First-principles data

crystal  symmetry  system  theory  remark  result  experimental value
Ta2Hf2Ru  I4/mmm  -  DFT (PBEsol)  -  elastic constant C33 151.3 GPa; elastic constant C44 95.28 GPa; Drude plasma energy (mean over directions) 4.951 eV; Drude plasma energy (in the basal plane) 5.674 eV; Drude plasma energy (along c) 3.023 eV; resistivity times mean free path, ρλ (mean over directions) 8.490 10⁻¹⁶ Ω m²  -
GaN  P42/mnm  -  PET-OMAD-S (machine-learned potential)  -  shear modulus (Hill average) 83.32 GPa; Young's modulus (Hill average) 214.7 GPa; elastic constant C11 248.7 GPa; elastic constant C12 117.8 GPa; elastic constant C13 113.7 GPa; elastic constant C33 351.5 GPa  GaN (hexagonal, P63mc): shear modulus = 121 GPa (Voigt average of measured single-crystal stiffnesses), Young's modulus = 305 GPa (Voigt average of measured single-crystal stiffnesses)
AlMo4Ru3  P4/mmm  at the lattice parameters of Ta4Ru3Al  HISS  -  density of states within about 0.2 eV of the Fermi level 0.568 states/eV per atom  -
CdKNaS2  I-4m2  -  DFT-LDA  without LO-TO splitting  top optical phonon 308 cm-1  -
GeSi  P3m1  +1.5% (0001) biaxial strain  DFT (r2SCAN)  -  lattice constant a 3.973 Å; lattice constant c 15.98 Å; density 3.827 g/cm³; mean distance to the nearest neighbour 2.410 Å; shortest distance from Si to its first shell of neighbours 2.401 Å; longest distance from Si to its first shell of neighbours 2.427 Å  -
Cu2Ti  P6/mmm  -  DFT (PBEsol)  without LO-TO splitting  top optical phonon 248 cm-1  -
CaMg2S3  Immm  -  MS-B86bl  -  computed band gap 3.6 eV  -
C3NbTa2  Immm  -  hybrid DFT (HSE06)  doubtful: it includes the strain energy of another functional's geometry  energy of formation -0.7 eV/atom  -